| formula | symmetry | method | remark | mixing energy relative to MgNi2Al and MgPd2Al in the P4/mmm structure [meV/atom] |
|---|---|---|---|---|
| Al2PdNi3Mg2 | I4mm, no. 107 | WC | doubtful: it includes the strain energy of another functional's geometry | 11.10 |